Na3Ca3P2Sb in P-62m; DFT-PBEsol; minimum optical phonon frequency ω_min at the Γ point (imaginary modes negative): 99.49 cm^-1
La5Ag in P4/mmm, (110)-plane biaxial strain: +3%; PET-OMat-S (machine-learned potential); minimum optical phonon frequency ω_min at the Γ point (imaginary modes negative): 37.57 cm^-1
epsilon-Fe2N-type vanadium hemicarbide; DFT-PBEsol; minimum optical phonon frequency ω_min at the Γ point (imaginary modes negative): 188.3 cm^-1; phonon resistivity ρph perpendicular to c at room temperature: 38.87 μΩ·cm; phonon-induced electrical resistivity in the c direction at room temperature: 25.59 μΩ·cm; e-ph coupling constant: 0.256; mean free path of electrons at room temperature: 5.362 nm
CdHg6Se5Te2 in R3m; SevenNet-l3i5 (machine-learned potential); minimum optical phonon frequency ω_min at the Γ point (imaginary modes negative): 13.49 cm^-1
ScNi4In in Cmmm; HSE03; minimum optical phonon frequency ω_min at the Γ point (imaginary modes negative): 10.69 cm^-1
SrLa2Te2F4 in I4/mmm; DFT-r2SCAN; minimum optical phonon frequency ω_min at the Γ point (imaginary modes negative): 61.80 cm^-1
RuNiCu4 in P4/mmm; DFT-HSE06; minimum optical phonon frequency ω_min at the Γ point (imaginary modes negative): 77.04 cm^-1
chalcopyrite ZnGeSb2 in I-42d, -1.5% biaxial strain in the (001) plane; DFT (LDA); minimum optical phonon frequency ω_min at the Γ point (imaginary modes negative): 50.25 cm^-1